DFT results

t-HfO2; MACE-MPA-0 (machine-learned potential); energy difference ΔE with respect to the P21/c phase 46.70 meV per atom
tetragonal ZrSe2 (P4_2/nmc, no. 137); GFN1-xTB (tight binding); energy difference ΔE with respect to the P21/c phase 78.17 meV per atom